Computed values

r2SCAN+rVV10 run on InSeI (space group P3m1) finished: formation energy = -0.65 eV/atom